DFT results

Cr4S3OBr4, two-dimensional structure, +2% biaxial strain in its plane; PBE+U; net magnetic moment: 1.00 μB per atom
Hf2TiVN4 [Cmmm], +2% biaxial strain in the (001) plane; SCAN (remark: doubtful); net magnetic moment: 0.19 μB per atom
PbVO2S [P4/mmm, tetragonal]; BLYP; net magnetic moment: 0.20 μB per atom
MgFe3O2F6 [P21/c, monoclinic]; DFT-r2SCAN; net magnetic moment: 0.00 μB per atom
CuInF4 [R-3m, rhombohedral]; revTPSS; net magnetic moment: 0.03 μB per atom
Ni4FePt3 [I4/mmm, tetragonal]; DFT-PBEsol; net magnetic moment: 0.84 μB per atom
CoAg [P4mm]; DFT-PBE; net magnetic moment: 0.81 μB per atom
GeVCSn [P-4m2, tetragonal], on the lattice of GeSiCSn; DFT-PBE; net magnetic moment: 0.09 μB per atom
BaMnO3 [R3m], +1.5% biaxial strain in the (0001) plane; mBJ; net magnetic moment: 0.20 μB per atom
FeSn3O2F10 [C2/m, monoclinic]; DFT-r2SCAN; net magnetic moment: 0.28 μB per atom
Li2NiW2O8 [P-1, triclinic]; DFT-r2SCAN; net magnetic moment: 0.00 μB per atom
VTiSi [F-43m, cubic]; DFT-PBEsol; net magnetic moment: 1.11 μB per atom
Hf3Mo2CrN6 [P3m1, trigonal]; DFT-HSE06 (remark: not the ground state); net magnetic moment: 0.19 μB per atom
Bi2FeAlO6 [P4/mmm, tetragonal]; DFT-PBEsol (remark: doubtful); net magnetic moment: 0.24 μB per atom
Mn3Co3Ga2N2 [Pmmm, orthorhombic]; DFT-PBE; net magnetic moment: 0.19 μB per atom
Na2Re2NiO7 [Cmcm, orthorhombic]; PBE+U; net magnetic moment: 0.00 μB per atom
Fe3Pt [P4/mmm, tetragonal], on the lattice of Fe3Co; DFT-r2SCAN; net magnetic moment: 2.22 μB per atom [measured: unstrained Fe3Pt (Cu3Au type, Pm-3m): saturation moment per atom 2.24 μB (0 K, ordered state)]
ordered Na0.75Li0.25Mn2O4 [Pm, monoclinic]; DFT-r2SCAN; net magnetic moment: 1.00 μB per atom
gadolinium scandium oxide [P3m1, trigonal]; HSEsol; net magnetic moment: 1.40 μB per atom
hcp Co [P63/mmc], +2% uniaxial strain along [0001], other dimensions held; DFT-PBE; net magnetic moment: 1.61 μB per atom [measured: unstrained Co (P63/mmc): saturation moment per atom 1.715 μB (extrapolated to 0 K)]
Mn2FeNi [P4/mmm, tetragonal]; PBE+rVV10L; net magnetic moment: 1.90 μB per atom
lithium hexafluoromanganate(IV) [P-3m1, trigonal]; DFT-PBEsol; net magnetic moment: 0.33 μB per atom
L21 Ni2MnGa, -1.5% uniaxial strain along [111]; DFT-PBEsol; net magnetic moment: 1.00 μB per atom [measured: unstrained Ni2MnGa (Fm-3m): saturation moment per atom 1 μB (bulk samples)]
CsNiHfF7 [Cmcm, orthorhombic]; DFT-r2SCAN; net magnetic moment: 0.20 μB per atom
LaCeBr6 [P-6, hexagonal], -2% uniaxial strain along [11-20]; DFT-PBE; net magnetic moment: 0.12 μB per atom
Fe2PtCo [Pmmm]; BLYP; net magnetic moment: 1.82 μB per atom
NbZrTi2O8 [Pmm2]; DFT-PBEsol; net magnetic moment: 0.06 μB per atom
Na14MnCoO9 [P3, trigonal]; DFT-r2SCAN; net magnetic moment: 0.32 μB per atom
Cr2CoGa [Fm-3m, cubic]; DFT-r2SCAN; net magnetic moment: 1.78 μB per atom
MnPtTe2 [Imm2, orthorhombic]; DFT-PBE; net magnetic moment: 0.89 μB per atom
Sc4Mn4Si7 [Fmmm, orthorhombic]; DFT-PBE; net magnetic moment: 0.12 μB per atom
CsFeS2 [Immm, orthorhombic], +1% uniaxial strain along [010]; DFT-PBE (remark: doubtful: it relaxed to a cell whose proportions differ from the given one's by over 8%); net magnetic moment: 0.00 μB per atom